Experimentally, B (phase not stated) has a band gap of 1.55 eV (298 K). At the DD-RSH-CAM level, α-B shows a computed E_gap of 2.14 eV.
According to DFT-HSE06, MoN2 (P-6m2) (at 2.5 GPa) has a computed E_gap of 1.28 eV.
According to DFT-HSE06, Mg3Cu2 (P-3m1) has a computed E_gap of 0.00 eV.
At the evGW@r2SCAN level, GaCl3 (P-1) (at 3 GPa) shows a computed E_gap of 7.21 eV.